Simulation summary

HSE gives the MnRhP (010) surface (Pnma, orthorhombic) (5.4 Å film) (remark: doubtful: the result may owe much to the strain of another method's geometry) a net spin moment of 1.24 μ_B/atom.
r²SCAN gives the BaThSb₂ (112̄0) surface (R3̄m, rhombohedral) (11.5 Å film) a surface formation energy of 0.87 J/m².
r²SCAN gives a v_Sc⁰ center in Sc₂Co₂Si (C2/m, monoclinic) (35-atom cell) an average outward displacement of the defect's nearest neighbors of -0.017 Å and a displacement d_max of the most displaced host atom of 0.184 Å.
HSE gives the (11-20) surface of Mg2Zn3S3Te2 (R3m) (4.1 Å film) an electron affinity χ of 2.68 eV.
HSE gives the TiAs2-type HfSb₂ (010) surface (18.7 Å film) a workfunction of 5.01 eV.
GGA-PBEsol predicts that a v_In⁰ center (site 3 of 3) in In₃Ga₂AlP₆ (Pm, monoclinic) (24-atom cell) has an average outward displacement of the defect's nearest neighbors of -0.293 Å and a displacement d_max of the most displaced host atom of 0.439 Å.
SevenNet-l3i5 (machine-learned potential) gives LaZnGe₂ (Cmcm, orthorhombic) a minimum optical phonon frequency ω_min at the Γ point (imaginary modes negative) of 40.93 cm^-1.
r²SCAN predicts that a v_Pt⁰ center (site 2 of 2) in RuPt₄NiGe₄ (Amm2, orthorhombic) (30-atom cell) has an average outward displacement of the defect's nearest neighbors of -0.056 Å and a displacement d_max of the most displaced host atom of 0.210 Å.
DFT-LDA gives the Fe₆AlSi₅ (001) surface (Immm, orthorhombic) (5.8 Å film) (remark: doubtful: it includes the strain energy of another functional's geometry) a surface formation energy of 2.71 J/m².
HISS gives an Ag_Al center (site 1 of 2) in D022 VAl₃ (1 in 27) a near-Fermi-level density of states (DOS, window half-width ≈ 0.4 eV) of 0.307 states/eV per atom.
PET-MAD-S 1.6 (machine-learned potential) gives a neutral Zn vacancy in Zr2RuZn3 (R-3m) (24-atom cell, from the pure elements) a formation enthalpy of 2.19 eV.
r2SCAN+rVV10 predicts that the NiGeO₃ (0001) surface (R3̄, rhombohedral) (18.2 Å film) has an electron affinity χ of 3.49 eV.